crystal; system; theory; remark; zero-point correction to the TS energy referenced to the separated reactants [eV]
amorphous SiO2 (4.1 OH per nm²) after chemisorption of CoCp2 as O-Co(C5H5)* at O-H* sites with release of CpH; reaction Co(C5H5)* + H2 → CoH* + CpH, slab cell with a surface area of 1.45 nm²; r2SCAN+rVV10; "one patch of a glass that a learned potential made; the precursor's own reaction is doubtful; the slab has a lower form"; 0.14
amorphous MoO3 with 4.1 OH per nm² (a model of molybdenum's native oxide), carrying the product of O-H* + Ru(acac)3 → O-Ru(acac)2* + Hacac; reaction Ru(acac)2* + H2 → RuH(acac)* + Hacac, slab cell with a surface area of 1.46 nm²; r2SCAN+rVV10; "one patch of a glass that a learned potential made; the precursor's own reaction is doubtful"; 0.13
amorphous WO3 with 4.1 OH per nm² (a model of tungsten's native oxide), carrying the product of O-H* + Ru(acac)2(CO)2 → O-Ru(acac)(CO)2* + Hacac; reaction Ru(acac)(CO)2* + H2 → RuH(CO)2* + Hacac, slab cell with a surface area of 1.46 nm²; r2SCAN+rVV10; "one patch of a glass that a learned potential made; the precursor's own reaction is doubtful"; 0.08
amorphous HfO2 with 6.7×10¹⁴ OH/cm²; "reaction C2H5S* + H2O → EtSH + OH* at a full inhibitor layer of ethanethiol (bound by EtSH + OH* → C2H5S* + H2O; 3.3 per nm²), slab cell with a surface area of 1.19 nm²"; r2SCAN+rVV10; "one patch of a glass that a learned potential made; the reference surface relaxed to a lower form; the saddle may be that of another motion"; 0.04
F/NH-terminated amorphous Si3N4 (4.3 F nm⁻², 4.3 NH nm⁻²); reaction N-H* + RuCp2 → N-Ru(C5H5)* + CpH (RuCp2 = bis(cyclopentadienyl)ruthenium), slab cell with a surface area of 1.16 nm²; r2SCAN+rVV10; "one patch of a glass that a learned potential made; the slab has a lower form"; -0.13
amorphous Al2O3 with 7.2×10¹⁴ OH/cm²; reaction O-H* + GaCl3 → O-GaCl2* + HCl, slab cell with a surface area of 1.11 nm²; r2SCAN+rVV10; "one patch of a glass that a learned potential made; other bonds change too; the saddle covers only part of the step; the slab has a lower form"; 0.04
bare Ge(100), with buckled dimers (p(2×2)); reaction SiCl4 → SiCl3* + Cl*, 1.28 nm² cell; r2SCAN+rVV10; -; 0.00
TiN(111) surface with 1 ML of F at the lattice positions of the next N layer; reaction F* + HfCp(NMe2)3 → NMe2* + Hf(C5H5)F(NMe2)2 (HfCp(NMe2)3 = (cyclopentadienyl)tris(dimethylamido)hafnium), slab cell with a surface area of 0.93 nm²; r2SCAN+rVV10; "a structure isn't fully relaxed; crowded by its periodic images"; 0.11
bare Ru(0001); "reaction C8H20NSi* + H2O → SiMe2(nBu)(NMe2) + OH* at a full inhibitor layer of butyl(dimethylamino)dimethylsilane (bound by SiMe2(nBu)(NMe2) → SiC8H20N* + ½ H2; 1.9 per nm²), 1.57 nm² cell"; r2SCAN+rVV10; -; -0.06